First-principles data

Formula	System	Theory	Remark	Average atoms-in-molecules (AIM) charge per cation in cation layer 1 [e]	Average atoms-in-molecules (AIM) charge per cation in cation layer 2 [e]	Average atoms-in-molecules (AIM) charge per cation in cation layer 3 [e]	Average atoms-in-molecules (AIM) charge per cation in cation layer 4 [e]	Average atoms-in-molecules (AIM) charge per cation in cation layer 5 [e]	Average atoms-in-molecules (AIM) charge per cation in cation layer 6 [e]
(001)-oriented polar orthorhombic Hf$_{0.5}$Zr$_{0.5}$O$_2$ (space group Pca2_1) between short-circuited titanium-terminated TiN(111) electrodes	8 cation planes thick, ordered alloy, rock-salt TiN strained to fit the film, abrupt single-domain model, polarization counted from cubic fluorite, with Al in place of the metal of the electrode's first plane at its top interface, polarized toward the top interface, planes counted from the interface that the polarization points away from	r²SCAN+rVV10	not checked against measurements; the film became distorted at an interface	2.18	2.67	2.67	2.67	2.67	2.62